compound; case; method; remark; result
gaseous pentamethoxotantalum (Ta(OMe)5); "C atom (bonded to 3 H and O; one of 5 alike), gas phase, single molecule"; r2SCAN on r2SCAN+rVV10 geometries; -; "ground-state QTAIM charge of C 0.57 e; net Bader charge of the core-ionized carbon atom, core-hole charge included -0.54 e; initial-state ΔBE(C 1s) range across like atoms (max − min) 0.13 eV"
clean (10-10) surface of AlN; "C atom (in CH3AlCl; bonded to 3 H and Al) of reacted AlMe2Cl (split into CH3AlCl (on Al and N) and CH3 (on Al)), areal coverage of 1.08 per square nanometer"; r2SCAN on r2SCAN+rVV10 geometries; other products may be lower; "ground-state QTAIM charge of C -0.75 e; net Bader charge of the core-ionized carbon atom, core-hole charge included -1.39 e; adsorbate Bader electron gain in the core-hole state (overstates charge transfer) 0.17"
dried amorphous SiO2, with strained, exposed Si and 1.4 free OH per nm²; "C atom (in C6H18MoN3; bonded to 3 H and N; one of 6 alike) of reacted Mo(NMe2)4 (split into C6H18MoN3 (on O) and C2H6N (on Si)), coverage 0.69 per nm²"; r2SCAN on r2SCAN+rVV10 geometries; "one small patch, and a learned potential made the glass; the surface is metastable, as it has a lower form; other products may be lower"; "ground-state QTAIM charge of C 0.36 e; net Bader charge of the core-ionized carbon atom, core-hole charge included -0.74 e; adsorbate Bader electron gain in the core-hole state (overstates charge transfer) 0.12; initial-state ΔBE(C 1s) range across like atoms (max − min) 0.34 eV"
p(2×1)-O/Mo(110) (0.5 ML, threefold hollow); "C atom (in CO; bonded to O, and to 3 Mo of the surface) of reacted tricarbonyl(2,3-dimethylbutadiene)ruthenium (split into C8H10O2Ru (on Mo and O) and CO (on Mo)), areal coverage of 0.89 per square nanometer"; r2SCAN on r2SCAN+rVV10 geometries; other products may be lower; "ground-state QTAIM charge of C 0.62 e; net Bader charge of the core-ionized carbon atom, core-hole charge included -0.06 e; adsorbate Bader electron gain in the core-hole state (overstates charge transfer) 1.10"
gaseous ethylamine (EtNH2); C atom (bonded to 2 H, N and C), gas phase, single molecule; r2SCAN on r2SCAN+rVV10 geometries; -; "ground-state QTAIM charge of C 0.39 e; net Bader charge of the core-ionized carbon atom, core-hole charge included -0.73 e"
clean (111) surface of copper; "C atom (bonded to H and 2 C; one of 5 alike) of intact adsorbed aniline, areal coverage of 1.14 per square nanometer"; r2SCAN on r2SCAN+rVV10 geometries; -; "ground-state QTAIM charge of C -0.02 e; net Bader charge of the core-ionized carbon atom, core-hole charge included -1.29 e; adsorbate Bader electron gain in the core-hole state (overstates charge transfer) 0.64; initial-state ΔBE(C 1s) range across like atoms (max − min) 0.27 eV"
Si(100)-p(2×2) (clean, buckled dimers); "C atom (bonded to O and W; C-O 1.14 Å, C-W 2.06 Å; one of 3 alike) of intact adsorbed W(CO)6, areal coverage of 0.85 per square nanometer"; r2SCAN on r2SCAN+rVV10 geometries; "at best metastable, as a reacted form is lower; less sure, as electrons probably drifted into a level that the hole pulls down"; "net Bader charge of the core-ionized carbon atom, core-hole charge included 0.35 e; adsorbate Bader electron gain in the core-hole state (overstates charge transfer) 0.25"
distorted form of the adsorbate-free c-TaN(100) surface; C atom (bonded to 2 C and O, and to Ta of the surface) of intact adsorbed acetylacetone (enol), areal coverage of 0.65 per square nanometer; r2SCAN on r2SCAN+rVV10 geometries; "the thin slab distorts; the surface is metastable, as it has a lower form; at best metastable, as a reacted form is lower"; "ground-state QTAIM charge of C 0.11 e; net Bader charge of the core-ionized carbon atom, core-hole charge included -0.68 e; adsorbate Bader electron gain in the core-hole state (overstates charge transfer) 0.62"
O-covered Ir(111) (0.25 ML, fcc sites, 2×2); C atom (bonded to 3 H and C) of intact adsorbed acetic acid, areal coverage of 0.98 per square nanometer; r2SCAN on r2SCAN+rVV10 geometries; "at best metastable, as a reacted form is lower; the hole is probably overscreened in this small cell"; "net Bader charge of the core-ionized carbon atom, core-hole charge included -1.11 e; adsorbate Bader electron gain in the core-hole state (overstates charge transfer) 0.39"
4H-SiC; C(Si)–N(C) complex, 4H structure, charge state +1, at the silicon site coordinated by 4 C at 1.88 to 1.89 Å and the carbon site coordinated by 4 Si at 1.88 to 1.90 Å; r2SCAN meta-GGA; -; "Bader charge on a single C atom at 1.3 Å from the defect centre 0.03 e; average net Bader charge of 3 carbon atoms at a distance of 2.1 Å from the defect centre -1.81 e; average net Bader charge of 3 silicon atoms at a distance of 2.4 Å from the defect centre 2.82 e; average net Bader charge of 3 silicon atoms at a distance of 3.1 Å from the defect centre 2.70 e; average net Bader charge of 2 carbon atoms at a distance of 3.8 Å from the defect centre -2.74 e; average net Bader charge of 3 silicon atoms at a distance of 3.8 Å from the defect centre 2.71 e"
gaseous N,N'-dimethylacetamidine (HMe-amd); C atom (bonded to 2 N and C), gas phase, single molecule; r2SCAN on r2SCAN+rVV10 geometries; -; "ground-state QTAIM charge of C 1.26 e; net Bader charge of the core-ionized carbon atom, core-hole charge included -0.17 e"
clean α-Al₂O₃(0001) surface; "C atom (bonded to 3 C and Ru; one of 2 alike) of intact adsorbed Ru(EtCp)2, areal coverage of 0.73 per square nanometer"; r2SCAN on r2SCAN+rVV10 geometries; -; "ground-state QTAIM charge of C -0.07 e; net Bader charge of the core-ionized carbon atom, core-hole charge included -1.22 e; adsorbate Bader electron gain in the core-hole state (overstates charge transfer) 0.10"